Relaxed structures from a DFT study of the recoil ejection of HfCl from the surface of initially bare amorphous HfO2, then modified (O replaced by 2 Cl: 2.5 per nm²); 3 Hf-Cl and 1 Cl-Hf bonds to the surface and whose Hf lies 3.63 Å below the highest atom

They can include metastable forms, forms that only their symmetry keeps from distorting, and reference structures, such as a clean host or a free molecule. Many lattices were held, and may come from another functional. Learned potentials proposed many of the starting structures, and made any amorphous part.

A slab (6 Cl, 6 H, 28 Hf and 56 O atoms), relaxed in r2SCAN with the first 49 atoms held:
96
Lattice="11.0452 0 0 -0.3012 10.8186 0 0 0 27.5" pbc="T T F"
H 3.936 6.808 2
O 4.147 7.473 2.655
H 0.503 1.544 3.021
H 2.618 3.776 3.006
O 1.034 0.885 3.479
O 1.971 3.436 3.627
H 6.892 8.544 3.691
O 1.544 9.102 3.869
O 9.528 8.735 4.066
Hf 3.057 7.979 4.209
H 4.377 10.627 4.22
O 2.018 6.307 4.3
O 4.565 9.685 4.311
O 6.901 8.257 4.61
Hf -0.088 9.996 4.558
O 10.165 4.413 4.75
Hf 2.333 1.742 4.914
O 4.261 1.958 4.916
Hf 1.026 4.792 4.981
H 6.879 6.044 4.958
O 9.872 0.572 5.287
O 6.962 5.309 5.578
O 7.571 2.533 5.751
Hf 8.725 8.243 5.782
O 1.72 0.124 5.932
Hf 5.617 9.168 6.042
O 1.548 3.061 6.13
Hf 8.717 4.309 6.109
O 3.958 7.954 6.117
Hf 5.618 2.347 6.356
O 9.403 6.454 6.389
O 10.53 9.066 6.431
O 5.564 0.263 6.567
Hf 8.797 1.012 6.78
O 7.66 9.826 6.836
O 0.983 5.385 6.872
O 5.046 4.194 6.951
O 6.887 7.56 6.973
O 9.74 2.813 7.215
Hf 6.206 5.764 7.69
O 1.466 8.172 7.661
Hf 0.733 10.249 7.7
Hf -0.152 6.857 7.828
Hf 0.517 3.438 7.92
O 7.726 4.499 7.956
O 4.279 2.079 8.061
O 6.846 1.814 8.203
Hf 3.387 7.977 8.179
O 5.192 9.052 8.168
O 9.953 0.204 8.259
O 0.984 1.505 8.35
O 4.178 6.138 8.349
O 10.3 5.044 8.606
O 2.779 10.182 8.567
Hf 5.173 0.317 8.661
Hf 7.379 8.692 8.728
Hf 4.053 3.956 8.797
O 9.394 8.098 8.802
O 2.075 4.082 9.204
O 6.763 6.865 9.402
O 6.694 10.431 9.486
Hf 7.406 3.167 9.592
O 5.79 4.341 9.604
O 0.417 9.927 9.705
O 0.396 6.857 9.919
Hf 10.758 1.082 9.986
O -0.048 3.158 10.212
O 2.97 8.107 10.237
O 8.827 1.775 10.324
O 4.382 0.145 10.576
Hf 10.275 5.146 10.585
O 3.826 2.846 10.693
Hf 2.199 10.058 10.719
O 8.285 4.731 10.778
Hf 10.139 8.592 10.751
O 6.417 1.771 10.886
O 7.862 8.683 10.886
Hf 7.883 0.169 11.13
O 1.55 1.245 11.054
Hf 1.884 3.316 11.111
Hf 7.474 6.611 11.226
O 9.567 10.507 11.31
Hf 1.907 6.834 11.408
O 3.368 5.404 11.518
O 9.488 6.822 11.607
O 0.836 5.022 11.786
O 0.912 8.636 11.788
Hf 4.736 1.605 11.906
O 6.04 6.405 12.515
Cl 3.007 10.644 13.142
Cl 6.047 3.408 13.243
Hf 4.519 5.417 13.157
Cl 6.386 10.801 13.245
Cl 2.853 3.093 13.486
Cl 2.815 7.24 13.704
Cl 4.703 5.418 15.538
